Simulation summary

When CuAlSiSe4 (I-4) (+3% biaxial strain in the (001) plane) is calculated with GGA-PBEsol, the calculated energy gap is 1.4 eV.

We ran GGA-PBEsol on a 2D form of BiSbSeTe2 (+3% uniaxial strain in its plane, at right angles to a shortest lattice vector) and found that its calculated energy gap is 0.5 eV.

We ran HSE06 on TaNbO5 (P2/m) and found that its calculated energy gap is 4.0 eV.

We ran GGA-PBE on Al2PCl (P-6m2) (on the lattice of Ga2PCl) and found that its calculated energy gap is 0.7 eV.

We ran PBE0@PBE on MgAg6Cl8 (Fm-3m) and found that its calculated energy gap is 3.4 eV.

We ran HSE06@PBE on cubic CsPbF3 (Pm-3m) (-0.75% biaxial strain in the (001) plane) and found that its calculated energy gap is 3.9 eV.

We ran r²SCAN on Ca2Sb (I4/mmm) (remark: doubtful: the gap is so narrow that the bands may be crossed or inverted) and found that its calculated energy gap is 0.1 eV.

When AgBPb (P63/mmc) is calculated with PBE+SOC, the calculated energy gap is 0.0 eV.

We ran GGA-PBE on FeCoPtNi (Pmmm) (+1.6% uniaxial strain along [001], other dimensions held) and found that its calculated energy gap is 0.0 eV.

We ran HSE06@PBE on ZrSi3O8 (Fmm2) and found that its calculated energy gap is 6.5 eV.

We ran GGA-PBE on CaTaO3 (Pm-3m) (+0.75% uniaxial strain along [110]) and found that its calculated energy gap is 0.0 eV.

When RuZrCrN3 (I4mm) (on the lattice of HfZrCrN3) is calculated with GGA-PBE, the calculated energy gap is 0.0 eV.

We ran GGA-PBEsol on Heusler Co2MnSi and found that its calculated energy gap is 0.0 eV. Experiment gives Co2MnSi (Fm-3m) a band gap of 0 eV (full-Heusler, metallic, no gap).

When cubic perovskite YAlO3 (Pm-3m) is calculated with HSE06@PBE, the calculated energy gap is 4.7 eV.

We ran HSE03 on In2GaP2As (P3m1) and found that its calculated energy gap is 0.6 eV.

When BSb (P63/mmc) (at 3 GPa) is calculated with r²SCAN, the calculated energy gap is 0.0 eV.

When RbCuO (I4/mmm) (started as I-4m2) is calculated with GGA-PBEsol, the calculated energy gap is 1.1 eV.

When TiVO4 (I-4m2) is calculated with HSE06, the calculated energy gap is 0.0 eV.

When Co2PAs (Pmc21) (-3.6% biaxial strain in the (001) plane, other dimensions held) is calculated with GGA-PBEsol, the calculated energy gap is 0.0 eV.

We ran GW (G0W0 from PBE) on SnHfO4 (Cmmm) and found that its calculated energy gap is 4.0 eV.

When ScTaO4 (Cmmm) is calculated with GW (G0W0 from PBE), the calculated energy gap is 4.0 eV.

We ran PBE0 on cubic perovskite PbTiO3 (started as Pmmm) and found that its calculated energy gap is 3.4 eV.

We ran GGA-PBEsol on ScZnAlC2 (P-4m2) (at 6 GPa) and found that its calculated energy gap is 0.5 eV.

We ran HSE06 on Bi4SSeTe4 (C2/m) and found that its calculated energy gap is 0.4 eV.